Calculated properties

Within PBEsol, a neutral Co-on-Al antisite (Co_Al) in AlCuNiCo (space group No. 119) (32-atom cell, from the pure elements) is found to have an E_f of 1.22 eV.
Within r2SCAN, a neutral Ti-on-Zr antisite (Ti_Zr) in TiZrBa2O6 (space group No. 225) (40-atom cell, from the pure elements) is found to have an E_f of 0.94 eV.
A neutral W interstitial in Nb2WMoSe8 (space group Pmm2) (24-atom cell, from the pure elements) was studied in r²SCAN+rVV10, where its E_f equals 2.02 eV.
Within PET-OMat-S (machine-learned potential), a neutral Li interstitial defect (Li_i) in wurtzite InN (36-atom cell, N-rich) is found to have an E_f of -0.07 eV.